RbNa3Pt2C4 [P-3m1, #164] / r2SCAN+rVV10 / net moment 0.0 μB per atom
LuAgSe2 [R-3m, #166] / hybrid DFT (HSE06) / calculated least direct gap 2.36 eV